Compound  Symmetry  Functional  Remark  Mixing enthalpy with respect to I-4m2 ScGeSbTe4 and I-4m2 ScSnSbTe4 [meV per atom]
Sc2SnGeSb2Te8  C222  GGA-PBE  doubtful: it includes the strain energy of another functional's geometry  -1.922